DFT results

crystal; symmetry; case; functional; remark; formation energy [eV per atom]; experiment
Mo4S3Se3Te2; Pm; -; PBE+D3(BJ); -; -0.68; -
BaPbOS; No. 160; -; SevenNet-l3i5+D3(BJ) (machine-learned potential); -; -1.60; -
hafnium zirconium nitride HfZr2N3; No. 12; C2/m ordered phase, 50% dissimilar pairs; PET-OMAD-S (machine-learned potential); -; -1.97; -
ordered SrHf0.5Ti0.5O3; No. 87; -; SevenNet-l3i5 (machine-learned potential); -; -3.26; -
Pd6GeSi2; No. 174; -; rev-vdW-DF2; doubtful: it includes the strain energy of another functional's geometry; -0.63; -
lithium bismuth selenide LiBiSe3; No. 167; -; PET-OMAD-S (machine-learned potential); -; -0.24; -
barium strontium copper oxide BaSrCuO3; No. 44; -; GGA-PBE; -; -1.99; -
rubidium scandium cobalt fluoride RbScCo2F10; No. 51; -; PBE+U; -; -2.88; -
RuNi intermetallic; No. 166; -; GGA-PBEsol; -; 0.16; -
ReMn5Pt2 intermetallic; No. 123; -; GGA-PBE; -; -0.16; -
ordered PbAl0.25Ga0.75SiH; No. 156; -; r2SCAN meta-GGA; doubtful: it includes the strain energy of another functional's geometry; 0.27; -
GeBi2STe3; -; 2D slab; PET-OMAD-S (machine-learned potential); -; -0.21; -
ordered Hf0.25Zr0.75Se2; No. 25; -; revPBE; doubtful: it includes the strain energy of another functional's geometry; -1.00; -
ordered Cs0.5Na0.5PbCl3; No. 123; -; GGA-PBE; doubtful: it includes the strain energy of another functional's geometry; -1.41; -
lanthanum cadmium indium carbide La6CdInC2; No. 123; -; LAK; doubtful: it includes the strain energy of another functional's geometry; -0.33; -
NbSiC2; P3m1; -; WC; doubtful: it includes the strain energy of another functional's geometry; 0.04; -
silver selenide AgSe; No. 216; -; DFT-LDA; -; 0.14; -
YScGaN3; P3m1; -; MACE-MPA-0 (machine-learned potential); -; -1.18; -
Mg2Pd intermetallic; No. 180; -; DFT-LDA; doubtful: it includes the strain energy of another functional's geometry; -0.54; -
aluminum tantalum nitride Al3Ta3N8; No. 174; -; GGA-PBE; -; -1.24; -
AuCu intermetallic; No. 221; -; PET-OMAD-S (machine-learned potential); -; -0.04; AuCu (phase not stated): formation enthalpy = -4.46 kcal/mol, or -0.0967 eV/atom (298.15 K)
GeBiSbTe4; No. 119; -; DFT-LDA; doubtful: it includes the strain energy of another functional's geometry; 0.02; -
tin zinc oxide SnZnO2; No. 39; -; rev-vdW-DF2; -; -1.37; -
InGaP2; P-4m2; -; SevenNet-l3i5 (machine-learned potential); -; -0.30; -